{"compound": "ordered PtS1.5Te0.25Se0.25", "space_group": "Cm", "method": "revTPSS", "remark": "doubtful: it includes the strain energy of another functional's geometry", "energy of mixing from Pt2S3Se and Pt2S3Te in the Pm structure [meV/atom]": 0.750}